{"formula": "alpha-Al2O3", "case": "Pt incorporated on the Al sublattice, charge +1, atom: Al with 6 O at 1.82 to 2.06 Å, 2.7 Å from the defect", "xc": "PBEsol ΔSCF on r2SCAN geometries", "remark": "such values missed their lab check, which had only other elements", "Al 2p core-level shift relative to the perfect crystal [eV]": 0.74}